Calculated properties

| Crystal | Space group | Method | Remark | Result |
|---|---|---|---|---|
| IrMn5 | Amm2 | r²SCAN | - | average Bader charge of Mn 0.33 e; average Bader charge of Ir -1.66 e |
| Br6LiPuSr | P-31c | r2SCAN+rVV10 shifted to the HSE06 gap | - | photon energy at which the direct absorption coefficient reaches 1 μm⁻¹ 5.20 eV; calculated absorption onset energy minus bandgap 1.77 eV; photon energy at which the direct absorption coefficient reaches 10 μm⁻¹ 5.90 eV; direct absorption coefficient at 589 nm 0.00 per μm; photovoltaic efficiency limit of a 0.5 μm film from direct optical transitions 0.2 % |
| AuLa2Pt | Amm2 | r²SCAN | - | 5d orbital population per Au atom (occupied states) 9.5; EF-referenced center of mass of the occupied Au 5d partial DOS -5.26 eV |
| AgAs2O2Y2Zn | P-4m2 | r²SCAN | - | spectral reflectance R(λ) at 450 nm 26 %; spectral reflectance R(λ) at 550 nm 19 %; spectral reflectance R(λ) at 633 nm 12 %; spectral reflectance R(λ) at 650 nm 12 % |
| C4H15NO12Si5 | P2_1 | r2SCAN+rVV10 | - | ⟨V_Bader⟩(N) 7.3 Å^3; ⟨V_Bader⟩(H) 5.0 Å^3; ⟨V_Bader⟩(Si) 2.7 Å^3; ⟨V_Bader⟩(C) 9.0 Å^3; ⟨V_Bader⟩(O) 17.9 Å^3 |
| CsF10In3 | Pmma | r²SCAN | - | second-order elastic constant C44 30.9 GPa; second-order elastic constant C55 20.7 GPa; second-order elastic constant C66 15.3 GPa |
| F6Ga2Mg | C2/c | r²SCAN | - | hole eff. mass (b direction) 0.84 m_e; valence-band hole effective mass at an angle of 5° to c 2.5 m_e; mh* (5° from a*) 29 m_e |
| C4Hf3Nb | Cmmm | r²SCAN | - | ε2^inter(0.5 eV) 8.6; ε2^inter(0.75 eV) 8.0; ε2^inter(1 eV) 7.0; ε2^inter(1.25 eV) 6.4; ε2^inter(1.5 eV) 6.3; ε2^inter(2 eV) 9.7 |
| Ru3Ta | P6_3/mmc | r²SCAN | - | ε2^inter(0.5 eV) 92; ε2^inter(0.75 eV) 68; ε2^inter(1 eV) 52; ε2^inter(1.25 eV) 45; ε2^inter(1.5 eV) 44; ε2^inter(2 eV) 36 |
| Ag4Ba2Bi3Sb | P-4m2 | r2SCAN+rVV10 | - | DOS at EF with SOC 0.33 per eV per atom |
| AlO4W | C2/m | r2SCAN+U | - | second-order elastic constant C46 -11.0 GPa |
| C15Ce12Re5 | P-62m | r²SCAN | - | cell volume per atom 17 Å^3/atom |
| Na2O6PbTe | Pnn2 | r2SCAN shifted to the HSE06 gap | - | refractive index n (λ → ∞) 1.94; optical permittivity ε_opt 3.77; refractive index at a wavelength of 589 nm 2.01; optical birefringence (λ → ∞) 0.062; refractive-index anisotropy at 589 nm 0.064; photon energy at which the direct absorption coefficient reaches 1 μm⁻¹ 3.31 eV |
| MoO3 | R3c | r²SCAN | - | energy separation between the two highest valence bands 0.00 eV |
| AsBaSn | P4/nmm | r2SCAN+rVV10 | - | CIE 1976 lightness 65; CIELAB a* 9; CIELAB yellow-blue coordinate b* 9; C* value in CIELAB color space 13 |
| Mn2Sn3O8 | C2/m | r2SCAN+U | - | formation energy -1.9 eV per atom |
| AsMnPt5 | P4/mmm | r²SCAN | - | width of the hyperbolic region 0.00 eV; average imaginary part of the interband relative permittivity (800–2500 nm) 32 |
| Y3AgIn5 | P-62m | r²SCAN | - | principal EFG component Vzz at the Y site -3.99 ×10²¹ V/m²; electric field gradient asymmetry η at the yttrium nucleus 0.27; principal EFG component Vzz at the Ag site -2.37 ×10²¹ V/m²; electric field gradient asymmetry η at the silver nucleus 0.00 |
| C2H2N6 | P2_1/c | r2SCAN+rVV10 | - | average Bader charge of C 1.01 e; average Bader charge of H 0.56 e; average Bader charge of N -0.52 e |
| CoO5SbSr | C2/c | r2SCAN+U shifted to the HSE06 gap | - | refractive index at 20° from [001] at a wavelength of 589 nm 1.95; n (λ = 589 nm, E at 42° to a) 2.03; refractive index nb at 589 nm 2.08 |
| HfPtCu | Cmcm | r²SCAN | - | ⟨V_Bader⟩(Hf) 13.1 Å^3; ⟨V_Bader⟩(Pt) 22.9 Å^3; ⟨V_Bader⟩(Cu) 13.3 Å^3 |
| Ag3Cl3F | Cmcm | r2SCAN+rVV10 | - | electronic density of states at the Fermi level N(EF) 0.36 per eV per atom |
| Ba2GaGe4Mg3 | P-4m2 | r²SCAN | metallic, and in good metals electrons carry most of the heat | B/G 1.82; longitudinal sound velocity 4.18 km s⁻¹; transverse acoustic velocity 2.35 km s⁻¹; vm 2.62 km s⁻¹; Debye temperature θD 269 K; amorphous limit of the lattice thermal conductivity 0.59 W/m·K |
| CuSe2SrTeY | Cmcm | r2SCAN+rVV10 | - | effective hole mass parallel to a 0.23 m_e; hole effective mass along the c axis 0.97 m_e; hole eff. mass (b direction) 8.9 m_e |